Simulation summary

## IrCu₅Al₆ (Pmmm, orthorhombic)
GGA-PBEsol results
lattice constant a: 2.962 Å
lattice constant b: 6.016 Å
lattice constant c: 8.730 Å

## TiAg(110) (P4/nmm, tetragonal), 8.0 Å thin film
r²SCAN results
work function: 4.00 eV

## ordered Ba₀.₅Sr₀.₅Hf₀.₂₅Zr₀.₇₅O₃ (P4mm, tetragonal)
GGA-PBEsol results
volume: 14.3 Å³ per atom

## CuAl₆(100) (C2/m, monoclinic), 4.4 Å thin film
PET-OMAD-S (machine-learned potential) results
surface energy: 1.04 J/m²

## CdZnSe2 (P-4m2), neutral Cd vacancy, 32-atom cell
GGA-PBEsol results
mean outward shift of the defect site's first shell of neighbours: -0.228 Å
largest shift of a host atom: 0.252 Å

## GaS, Ge at the Ga position in a sheet, substitution level 1/18
HSE results
calculated widest gap near the Fermi level: 2.045 eV
calculated gap between filled and empty levels: 0.483 eV
net spin moment of the cell: 1 μB
largest spin moment on one atom: 0.191 μB

## AgBi2S3Br (P21/m), (010) surface, 8.0 Å film
HSE06@PBE results
calculated smallest direct gap: 1.776 eV

## TaW2N3 (P-6m2), neutral Ta vacancy, 24-atom cell, from the pure elements
LAK results
remark: doubtful: it includes the strain energy of another functional's geometry
defect formation energy: -0.66 eV

## AlGaO3 (R3c)
GGA-PBEsol results
volume: 9.1 Å³ per atom

## IrSi2 (Fm-3m), (111) surface, 13.1 Å film
r²SCAN results
mean distance to the nearest neighbour: 2.428 Å
distance between the film's outermost nuclei: 11.12 Å
shortest distance between two atoms: 2.414 Å

## WC-type NbN
GGA-PBE results
remark: doubtful: it includes the strain energy of another functional's geometry
energy of formation: -1.17 eV per atom
experiment: NbN (phase not stated): formation enthalpy -237.7 kJ/mol (298 K)

## CeMn₂Ge₂ (I4/mmm, tetragonal), neutral vacancy on the Ge sublattice, 25-atom supercell
GGA-PBEsol results
density of states within about 0.4 eV of the Fermi level: 1.745 states/eV per atom
spin polarisation near the Fermi level: -26.55 %
net spin moment of the cell: 20.52 μB
largest spin moment on one atom: 2.397 μB

## ordered W₀.₅Mo₀.₅Te₂ (Pm, monoclinic), sheet, number of layers: 1
PBE+D3(BJ) results
density of states within about 0.2 eV of the Fermi level: 0.186 states/eV per atom

## TiPdSi2 (Pmn21), (100) surface, 5.9 Å film
GGA-PBE results
work function: 4.58 eV

## NbTi₃O₈ (Cmmm, orthorhombic), neutral vacancy on the O sublattice (site 2 of 3), 24-atom supercell
GGA-PBEsol results
remark: doubtful: the average over energy may be far from the value at the Fermi level itself, and can even change the other way
density of states within about 0.4 eV of the Fermi level: 0.488 states/eV per atom

## ordered Sn₀.₂₅Ge₀.₇₅O₂ (P2/m, monoclinic)
SevenNet-0 (machine-learned potential) results
highest zone-centre vibration of the computed cell: 770.8 cm⁻¹